First-principles data

[DFT (PBEsol)] tetragonal CsLiMnTe2 (I-4m2), Li_i^0 defect, 45-atom cell, from the pure elements (remark: not the ground state): ΔE_f = -0.12 eV
[HSE06 hybrid DFT] monoclinic K2NaInP2 (C2/c), P_i^0 defect, 24-atom cell, from the pure elements (remark: doubtful: it includes the strain energy of another functional's geometry): ΔE_f = 1.36 eV
[r2SCAN+D3(BJ)] Rb2P3 (Fmmm), neutral P vacancy (site 1 of 2), 30-atom cell, P-rich: ΔE_f = 1.48 eV
[TM] rhombohedral MgY3Sc3Se8 (R-3m), C_i^0 defect, 30-atom cell, from the pure elements (remark: doubtful: it includes the strain energy of another functional's geometry): ΔE_f = 2.46 eV
[GAM] orthorhombic SnAl2O4 (Ama2), Cu_i^0 defect, 42-atom cell, from the pure elements (remark: doubtful: it includes the strain energy of another functional's geometry): ΔE_f = 3.38 eV
[DFT (PBEsol)] monoclinic Cd2Zn3SSe4 (C2), Va_Se^0 defect (next to 1 Cd and 3 Zn), 40-atom cell, from the pure elements (remark: doubtful: this method may have relaxed the cell to another structure than the given one): ΔE_f = 3.14 eV
[r2SCAN meta-GGA] LaBiO2Te (I4mm), neutral La vacancy, 25-atom cell, from the pure elements (remark: doubtful: the cell, or its vacuum, may be too small for this result): ΔE_f = 9.09 eV
[DFT (PBEsol)] trigonal NbMo3Al2C2 (P3m1), Al_Mo^0 defect (site 3 of 3), 32-atom cell, from the pure elements: ΔE_f = 1.04 eV
[DFT-LDA] Mg6Ir (Cmcm), neutral C interstitial, 42-atom cell, Ir-rich (remark: doubtful: it includes the strain energy of another functional's geometry): ΔE_f = 1.29 eV
[DFT (PBEsol)] tetragonal CrIr2Rh (P4/mmm), Va_Rh^0 defect, 32-atom cell, from the pure elements: ΔE_f = 3.07 eV
[DFT-LDA] BaPdGeSi2 (I4mm), neutral Pd vacancy, 45-atom cell, from the pure elements (remark: doubtful: it includes the strain energy of another functional's geometry): ΔE_f = 2.91 eV
[LAK] K3PdH5 (P4/mbm), neutral Pd vacancy, 36-atom cell, from the pure elements (remark: doubtful: it includes the strain energy of another functional's geometry): ΔE_f = 3.74 eV